At the r2SCAN+rVV10 level, P21/c ZrO2 with 3.12% of the cations replaced by Mg, charge-balanced by O vacancies at 1.56% site concentration (epitaxially strained to the (111) plane of the polar phase at -1% biaxial strain, in its own lowest-energy orientation, single Zr31MgO63 SQS) (remark: the monoclinic phase is strongly distorted) shows a mass density of 5.731 g/cc and an ω_eff of the polar phonons of 293 cm⁻¹.

At the r2SCAN+rVV10 level, tetragonal (P42/nmc) ZrO2 with uncompensated O vacancies on 1.56% of the O sites (pseudomorphic to the polar phase's (001) plane biaxially strained by 0%, adopting its own minimum-energy orientation, Zr32O63 cell) shows a mass density of 6.022 g/cc and an ω_eff of the polar phonons of 202 cm⁻¹.

According to rev-vdW-DF2, solid Ru(C5H4F)2 (C5H4F has SMILES Fc1cc[cH-]c1) (molecular crystal, sp. gr. P21/c, Z(primitive) = 4, assumed isotypic with the Fe analogue) has a ρ of 2.205 g/cc, a unit cell dimension along the unique axis of 10.555 Å and a wavenumber of the lowest-lying optical phonon at the Brillouin zone center of 35 cm⁻¹.

According to GGA-PBEsol, randomly located carbon interstitial defects (C_i) in cubic nickel monoaluminide (No. 221) (2.8 defects per 100 lattice sites, starting position selected by DFT screening) (remark: the interstitials may not be on their most stable site; many interstitials left their starting site) has a ρ of 5.97 g/cc and a volumetric strain with respect to the ideal crystal with an equal number of sites (error bar of at least 0.5 percentage points) of 2.8 %.

At the r2SCAN+rVV10 level, P42/nmc tetragonal HfO2 containing 3.12% yttrium and 3.12% tantalum on the metal sites (relaxed lattice parameters and positions (zero stress), one Hf30YTaO64 SQS, no configurational averaging) shows a mass density of 10.416 g/cc.

According to r2SCAN+rVV10, P42/nmc tetragonal HfO2 containing 6.25% tin on the metal sites (epitaxially strained to the (001) plane of the polar phase at -2% biaxial strain, in its own lowest-energy orientation, single Hf30Sn2O64 SQS) (remark: the tetragonal cell is distorted, and is tetragonal only on average) has a mass density of 10.381 g/cc and an ω_eff of the polar phonons of 245 cm⁻¹.

At the r2SCAN+rVV10 level, P42/nmc tetragonal Hf0.5Zr0.5O2 containing 3.12% magnesium and 3.12% tungsten on the metal sites (relaxed lattice parameters and positions (zero stress), one Hf15Zr15MgWO64 SQS, no configurational averaging) shows a mass density of 8.223 g/cc.

At the r2SCAN+rVV10 level, wurtzite GaN with Sr on 12.5% of the cation sites and Sn on 12.5% of the cation sites (stress-free, one quasi-random Ga36Sr6Sn6N48 cell) shows a mass density of 5.996 g/cc.

At the GGA-PBEsol level, a-Ir80B20 (quenched from the melt) (remark: a learned potential made the glass) shows a mass density of 19.7 g/cc.

At the r2SCAN+rVV10 level, P21/c ZrO2 with 3.12% of the cations replaced by Mg, charge-balanced by O vacancies at 1.56% site concentration (relaxed lattice parameters and positions (zero stress), one Zr31MgO63 SQS, no configurational averaging) shows a mass density of 5.715 g/cc and an ω_eff of the polar phonons of 350 cm⁻¹.

At the r2SCAN+rVV10 level, tetragonal (P42/nmc) Hf0.5Zr0.5O2 (clamped to the polar phase's (111) plane at -3% biaxial strain, in its own lowest orientation, one quasi-random Hf16Zr16O64 cell) (remark: the tetragonal cell is distorted, and is tetragonal only on average) shows a mass density of 7.968 g/cc and an ω_eff of the polar phonons of 306 cm⁻¹.

According to rev-vdW-DF2, solid Ga2(hmds)2(C7H17N2)2H2 (C7H17N2 has SMILES CN(C)CC(C)(C)C[NH-]) (molecular crystal, space group P21/c, Z = 2 in the primitive cell) has a ρ of 1.221 g/cc and a unit cell dimension along the unique axis of 14.035 Å.

At the rev-vdW-DF2 level, solid-phase TiBr4 (molecular crystal, space group Pa-3, 8 formula units per primitive cell) shows a ρ of 3.525 g/cc, a lattice constant of 11.147 Å and a wavenumber of the lowest-lying optical phonon at the Brillouin zone center of 26 cm⁻¹.

At the GGA-PBEsol level, randomly distributed Si vacancies in orthorhombic Ru2Si (No. 62) (concentration 19% on the silicon sublattice, 6.2 per 100 sites overall) (remark: many defects may have changed form on relaxing; a cell changed shape, which a film might not allow; not fully relaxed) shows a ρ of 10.0 g/cc and a volumetric strain with respect to the ideal crystal with an equal number of sites (error bar of at least 0.5 percentage points) of -3.3 %.

According to r2SCAN+rVV10, Mn-substituted polar orthorhombic Hf0.5Zr0.5O2 with Mn on 3.12% of cation sites and 1.56% of the O sites vacant to compensate it (relaxed lattice parameters and positions (zero stress), one Zr16Hf15MnO63 SQS, no configurational averaging) has a mass density of 8.046 g/cc and an ω_eff of the polar phonons of 306 cm⁻¹.

At the rev-vdW-DF2 level, solid Al(py)Br3 (molecular crystal, space group P21/c, Z = 4 in the primitive cell) shows a ρ of 2.351 g/cc and a unit cell dimension along the unique axis of 16.099 Å.